{"formula": "orthorhombic BaGdCuTe3", "sg": "Cmcm, orthorhombic", "xc": "HSE", "electronic dielectric constant": 7.69, "RI": 2.77, "optical birefringence": 0.170, "normal-incidence reflectance below the band gap": 0.221, "electronic polarizability αe [Å³ per formula unit]": 30.8}
{"formula": "monoclinic Ti3V5O16", "sg": "Cm, monoclinic", "xc": "r²SCAN+U", "enthalpy of formation [eV atom⁻¹]": -2.65}
{"formula": "BiFeSe", "sg": "Pbca", "xc": "r²SCAN", "single-axis rms displacement u_rms (Bi, 298 K) [Å]": 0.099, "single-axis rms displacement u_rms (Fe, 298 K) [Å]": 0.099, "single-axis rms displacement u_rms (Se, 298 K) [Å]": 0.097}
{"formula": "tetragonal VWMo6", "sg": "P4/mmm, tetragonal", "xc": "PBEsol with spin–orbit coupling", "electron-phonon coupling parameter λep": 0.31, "Σλ_ν/λ for the three lowest phonon branches (ν = 1–3) [%]": 12, "critical temperature for superconductivity [K]": 0.00, "anisotropic superconducting transition temperature [K]": 0.00, "Sommerfeld constant γ including the electron-phonon factor (1 + λ) [mJ/(K² mol of formula units)]": 13, "DOS at EF summed over both spin channels [per eV per atom]": 0.51}
{"formula": "monoclinic Ag4P2S7", "sg": "C2/c, monoclinic", "xc": "r²SCAN", "mean force-constant self-term for Ag [N/m]": 40, "mean force-constant self-term for P [N/m]": 336, "mean force-constant self-term for S [N/m]": 147}
{"formula": "orthorhombic K2LiAlP2", "sg": "Ibam, orthorhombic", "case": "electrons", "xc": "HSE06 with spin–orbit coupling", "thermoelectric power at 900 K and a carrier density of 1e+18 cm⁻³ [μV/K]": -666, "thermoelectric power at 900 K and a carrier density of 1e+19 cm⁻³ [μV/K]": -468, "thermoelectric power at 900 K and a carrier density of 1e+20 cm⁻³ [μV/K]": -280, "thermoelectric power at 900 K and a carrier density of 1e+21 cm⁻³ [μV/K]": -132}
{"formula": "trigonal Sr2CaTe3", "sg": "P-3m1, trigonal", "xc": "r²SCAN+rVV10", "vibrational free energy F_vib at T = 50 K [meV atom⁻¹]": 19, "vibrational free energy F_vib at T = 100 K [meV atom⁻¹]": 12, "vibrational free energy F_vib at T = 200 K [meV atom⁻¹]": -16, "vibrational free energy F_vib at T = 298 K [meV atom⁻¹]": -55, "vibrational free energy F_vib at T = 600 K [meV atom⁻¹]": -222, "vibrational free energy F_vib at T = 1000 K [meV atom⁻¹]": -502}
{"formula": "monoclinic scandium oxyiodide", "sg": "C2/m, monoclinic", "case": "at 600 K", "xc": "r²SCAN+rVV10", "median mean free path of heat carriers [nm]": 3.7, "median vg of heat-carrying phonons [km s⁻¹]": 2.2, "median phonon scattering time for heat-carrying modes [ps]": 2.2}
{"formula": "pyrite-type magnesium ditelluride", "xc": "r²SCAN+rVV10", "single-axis rms displacement u_rms (Mg, 298 K) [Å]": 0.120, "single-axis rms displacement u_rms (Te, 298 K) [Å]": 0.102}
{"formula": "tetragonal double perovskite Sr2GaSbO6", "case": "holes", "xc": "HSE06 with spin–orbit coupling", "thermoelectric power at 900 K and a carrier density of 1e+18 cm⁻³ [μV/K]": 823, "thermoelectric power at 900 K and a carrier density of 1e+19 cm⁻³ [μV/K]": 625, "thermoelectric power at 900 K and a carrier density of 1e+20 cm⁻³ [μV/K]": 426, "thermoelectric power at 900 K and a carrier density of 1e+21 cm⁻³ [μV/K]": 229}
{"formula": "hexagonal Zr5Sb3S", "sg": "P63/mcm, hexagonal", "xc": "r²SCAN", "mean force-constant self-term for Zr [N/m]": 134, "mean force-constant self-term for Sb [N/m]": 149, "mean force-constant self-term for S [N/m]": 159}
{"formula": "tetragonal LiGdCl4", "sg": "I41/a, tetragonal", "xc": "r²SCAN", "shortest Li–Cl bond length [Å]": 2.38, "shortest Gd–Cl bond length [Å]": 2.76}
{"formula": "tetragonal Cs2PtH4", "sg": "P42/mnm, tetragonal", "xc": "r²SCAN", "vibrational free energy F_vib at T = 50 K [meV atom⁻¹]": 116, "vibrational free energy F_vib at T = 100 K [meV atom⁻¹]": 110, "vibrational free energy F_vib at T = 200 K [meV atom⁻¹]": 91, "vibrational free energy F_vib at T = 298 K [meV atom⁻¹]": 65, "vibrational free energy F_vib at T = 600 K [meV atom⁻¹]": -44, "vibrational free energy F_vib at T = 1000 K [meV atom⁻¹]": -235}
{"formula": "InSbS3", "sg": "C2/m", "xc": "HSE", "electronic dielectric constant": 7.89, "RI": 2.81, "optical birefringence": 0.601, "normal-incidence reflectance below the band gap": 0.226, "electronic polarizability αe [Å³ per formula unit]": 20.3}
{"formula": "In2Ga3P3S3", "sg": "Pmm2", "case": "at 600 K", "xc": "r²SCAN", "median speed of the phonons responsible for heat conduction along the hardest heat-flow direction [km s⁻¹]": 1.3, "median relaxation time τ of the heat carriers in the most thermally resistive direction [ps]": 13}
{"formula": "SnCN2", "sg": "P63/mmc", "xc": "r²SCAN", "remark": "has imaginary modes", "minimum phonon frequency (negative if imaginary) [cm⁻¹]": -284}
{"formula": "orthorhombic Ba4PtTi2O10", "sg": "Cmce, orthorhombic", "case": "electrons", "xc": "r²SCAN with spin–orbit coupling", "thermoelectric power at 300 K and a carrier density of 1e+18 cm⁻³ [μV/K]": -652, "thermoelectric power at 300 K and a carrier density of 1e+19 cm⁻³ [μV/K]": -454, "thermoelectric power at 300 K and a carrier density of 1e+20 cm⁻³ [μV/K]": -258, "thermoelectric power at 300 K and a carrier density of 1e+21 cm⁻³ [μV/K]": -87}
{"formula": "trigonal CaZn2P2", "sg": "P-3m1, trigonal", "xc": "r²SCAN with spin–orbit coupling", "remark": "The undoped crystal's own electrons and holes change the coefficient by 10 μV/K or more up to 10¹⁸ per cm³ at 900 K, and the second set's often at heavier doping and lower temperature too. Those values hang on the gap, and on giving electrons and holes the same relaxation time. r2SCAN usually makes a gap too narrow. HSE06 gives these bands a gap of 1.51 eV", "a-axis electrical conductivity per relaxation time σ/τ of the undoped material at 600 K [×10¹⁸ per Ω m s]": 0.00027, "a-axis electrical conductivity per relaxation time σ/τ of the undoped material at 900 K [×10¹⁸ per Ω m s]": 0.018, "relaxation-time-normalized electrical conductivity of the undoped crystal parallel to the c axis at 600 K [×10¹⁸ per Ω m s]": 9.3e-05, "relaxation-time-normalized electrical conductivity of the undoped crystal parallel to the c axis at 900 K [×10¹⁸ per Ω m s]": 0.0067}
{"formula": "wurtzite-derived Mg2PN3", "case": "electrons", "xc": "r²SCAN with spin–orbit coupling", "maximum PF/τ at 300 K with a Seebeck coefficient of at least 100 μV/K in magnitude [×10¹⁰ W/(m K² s)]": 2.6, "maximum PF/τ at 600 K with a Seebeck coefficient of at least 100 μV/K in magnitude [×10¹⁰ W/(m K² s)]": 35}
{"formula": "trigonal phosphorus", "sg": "P-3m1, trigonal", "case": "at 600 K", "xc": "r²SCAN+rVV10", "lattice thermal conductivity (κl) along [100] [W/(m K)]": 46, "κph ∥ b [W/(m K)]": 46, "lattice thermal conductivity along the c axis [W/(m K)]": 3.1}
{"formula": "orthorhombic Ca4N2S", "sg": "Cmcm, orthorhombic", "xc": "r²SCAN", "εs": 19.5}
{"formula": "monoclinic strontium pyrotantalate", "sg": "C2/m, monoclinic", "case": "at 300 K", "xc": "r²SCAN", "median mean free path of heat carriers [nm]": 29, "median vg of heat-carrying phonons [km s⁻¹]": 2.5, "median phonon scattering time for heat-carrying modes [ps]": 11}
{"formula": "trigonal SrMoSbO6", "sg": "P-31c, trigonal", "xc": "r²SCAN+U", "specific isochoric heat capacity cv at T = 298 K [J g⁻¹ K⁻¹]": 0.425}
{"formula": "monoclinic BaZr(AsO4)2", "sg": "C2/m, monoclinic", "case": "electrons", "xc": "HSE06 with spin–orbit coupling", "thermoelectric power at 900 K and a carrier density of 1e+18 cm⁻³ [μV/K]": -665, "thermoelectric power at 900 K and a carrier density of 1e+19 cm⁻³ [μV/K]": -466, "thermoelectric power at 900 K and a carrier density of 1e+20 cm⁻³ [μV/K]": -269, "thermoelectric power at 900 K and a carrier density of 1e+21 cm⁻³ [μV/K]": -86}